r2SCAN+rVV10 run on a-Si–Al–O–N (24.1 at.% Si, 12.4 at.% Al, 56.5 at.% O and 7 at.% N) (remark: a learned potential made the glass) finished: phonon heat capacity Cv(500 K) in the harmonic approximation = 0.982 J g⁻¹ K⁻¹, phonon heat capacity Cv(600 K) in the harmonic approximation = 1.05 J g⁻¹ K⁻¹